Calculated properties

compound & symmetry & theory & wave-like tunneling fraction of the lattice thermal conductivity at 300 K from the Boltzmann transport equation with r2SCAN [%] & lattice thermal conductivity anisotropy ratio κ_max/κ_min at 300 K (BTE, r2SCAN) & lattice thermal conductivity along the least conductive direction at 300 K (BTE, r2SCAN) [W m⁻¹ K⁻¹] & mean fractional phonon linewidth at T = 300 K from r²SCAN Boltzmann transport calculations [%] & average lattice thermal conductivity at 300 K (r2SCAN+rVV10) [W m⁻¹ K⁻¹] \\
\hline
In2AlAs3 & I-4m2, #119 & Boltzmann equation in r2SCAN+rVV10 & 0.43 & 1.58 & 12.76 & 0.65 & 17.73 \\